1. Ca$_{3}$N$_{8}$NbTa$_{3}$ (R$\bar{3}$m, #166): DFT (r2SCAN) unscreened plasma energy of the conduction electrons 3.65 eV, smallest principal Drude plasma energy ħω_p 2.98 eV, position of the lowest plasmon resonance 1.43 eV, width of the transparent region above the plasmon frequency 0.35 eV, percentage of solar radiation absorbed by an opaque slab 61 %, VLT (10 nm film) 65 %
2. Ca$_{2}$Ge$_{3}$NiPt$_{4}$ (P$\bar{4}$m2, #115): DFT (r2SCAN) unscreened plasma energy of the conduction electrons 3.63 eV, smallest principal Drude plasma energy ħω_p 2.72 eV, position of the lowest plasmon resonance 14.49 eV, plasmonic figure of merit −ε′/ε″ at 633 nm 0.55, percentage of solar radiation absorbed by an opaque slab 40 %, VLT (10 nm film) 32 %
3. Al$_{6}$Gd$_{2}$PtSi$_{4}$ (R$\bar{3}$m, #166): DFT (r2SCAN) unscreened plasma energy of the conduction electrons 3.80 eV, smallest principal Drude plasma energy ħω_p 1.85 eV, position of the lowest plasmon resonance 15.93 eV, percentage of solar radiation absorbed by an opaque slab 49 %, VLT (10 nm film) 23 %, hyperbolic bandwidth 0.00 eV
4. AlV$_{4}$Zn (P4/mmm, #123): DFT (r2SCAN) unscreened plasma energy of the conduction electrons 2.61 eV, smallest principal Drude plasma energy ħω_p 0.96 eV, position of the lowest plasmon resonance 17.96 eV, percentage of solar radiation absorbed by an opaque slab 43 %, VLT (10 nm film) 16 %, hyperbolic bandwidth 0.00 eV
5. BiNaRh (P4/nmm, #129): DFT (r2SCAN) unscreened plasma energy of the conduction electrons 3.53 eV, smallest principal Drude plasma energy ħω_p 3.18 eV, position of the lowest plasmon resonance 11.10 eV, percentage of solar radiation absorbed by an opaque slab 54 %, VLT (10 nm film) 35 %, hyperbolic bandwidth 0.00 eV
6. In$_{3}$SbSe$_{2}$ (I4/mmm, #139): r2SCAN+rVV10 unscreened plasma energy of the conduction electrons 5.53 eV, smallest principal Drude plasma energy ħω_p 4.51 eV, position of the lowest plasmon resonance 14.36 eV, percentage of solar radiation absorbed by an opaque slab 45 %, VLT (10 nm film) 28 %, hyperbolic bandwidth 0.00 eV
7. CrHfN$_{2}$ (I4$_{1}$/amd, #141): DFT (r2SCAN) unscreened plasma energy of the conduction electrons 5.69 eV, smallest principal Drude plasma energy ħω_p 4.16 eV, position of the lowest plasmon resonance 2.33 eV, width of the transparent region above the plasmon frequency 0.00 eV, plasmonic figure of merit −ε′/ε″ at 633 nm 0.47, percentage of solar radiation absorbed by an opaque slab 43 %
8. Cu$_{2}$Ga$_{2}$Hf$_{2}$NiPd (P$\bar{4}$m2, #115): DFT (r2SCAN) unscreened plasma energy of the conduction electrons 3.79 eV, smallest principal Drude plasma energy ħω_p 3.65 eV, position of the lowest plasmon resonance 14.28 eV, percentage of solar radiation absorbed by an opaque slab 48 %, VLT (10 nm film) 30 %, hyperbolic bandwidth 0.00 eV
9. Ir$_{7}$V$_{3}$ (C2/m, #12): DFT (r2SCAN) unscreened plasma energy of the conduction electrons 4.23 eV, smallest principal Drude plasma energy ħω_p 3.83 eV, percentage of solar radiation absorbed by an opaque slab 32 %, VLT (10 nm film) 8 %, hyperbolic bandwidth 0.00 eV, average interband dielectric loss factor ε″ over the 800–2500 nm band 64
10. InNbZr$_{2}$ (P4/mmm, #123): DFT (r2SCAN) unscreened plasma energy of the conduction electrons 4.34 eV, smallest principal Drude plasma energy ħω_p 2.86 eV, position of the lowest plasmon resonance 16.19 eV, percentage of solar radiation absorbed by an opaque slab 44 %, VLT (10 nm film) 22 %, hyperbolic bandwidth 0.00 eV
11. B$_{4}$Nb$_{5}$Ru$_{10}$Zn (P4/m, #83): DFT (r2SCAN) unscreened plasma energy of the conduction electrons 3.36 eV, smallest principal Drude plasma energy ħω_p 2.35 eV, percentage of solar radiation absorbed by an opaque slab 45 %, VLT (10 nm film) 12 %, hyperbolic bandwidth 0.00 eV, average interband dielectric loss factor ε″ over the 800–2500 nm band 18
12. Mg$_{3}$Pd$_{4}$Sr$_{2}$ (Cmce, #64): DFT (r2SCAN) unscreened plasma energy of the conduction electrons 3.09 eV, smallest principal Drude plasma energy ħω_p 2.92 eV, position of the lowest plasmon resonance 7.24 eV, plasmonic figure of merit −ε′/ε″ at 633 nm 0.70, percentage of solar radiation absorbed by an opaque slab 35 %, VLT (10 nm film) 38 %
13. Ba2AgAu3Ge4 (P-4m2): DFT (r2SCAN) unscreened plasma energy of the conduction electrons 4.58 eV, smallest principal Drude plasma energy ħω_p 3.27 eV, position of the lowest plasmon resonance 11.86 eV, plasmonic figure of merit −ε′/ε″ at 633 nm 0.32, percentage of solar radiation absorbed by an opaque slab 41 %, VLT (10 nm film) 40 %
14. CuNi$_{3}$ (Pm$\bar{3}$m, #221): DFT (r2SCAN) unscreened plasma energy of the conduction electrons 6.53 eV, plasmonic figure of merit −ε′/ε″ at 633 nm 0.75, percentage of solar radiation absorbed by an opaque slab 28 %, VLT (10 nm film) 27 %, average interband dielectric loss factor ε″ over the 800–2500 nm band 40
15. CuPdTi (I4mm, #107): DFT (r2SCAN) unscreened plasma energy of the conduction electrons 3.68 eV, smallest principal Drude plasma energy ħω_p 3.14 eV, position of the lowest plasmon resonance 11.95 eV, interband absorption edge 0.41 eV, percentage of solar radiation absorbed by an opaque slab 50 %, VLT (10 nm film) 26 %
16. AgPd3O6 (Cmmm): DFT (r2SCAN) unscreened plasma energy of the conduction electrons 1.85 eV, smallest principal Drude plasma energy ħω_p 1.49 eV, position of the lowest plasmon resonance 8.37 eV, percentage of solar radiation absorbed by an opaque slab 57 %, VLT (10 nm film) 29 %, hyperbolic bandwidth 0.06 eV